With PBEsol, we obtain for PtPdSc₂Sb₂ (P-4m2) a Debye temperature from elastic wave velocities of 308.2 K.

Calculations on a neutral missing strontium atom (12-fold site) in BiGaSr₃Ba₃O₂ (P-4m2) (30-atom supercell, elemental reference states) with PBE yield a ΔEf of 0.31 eV.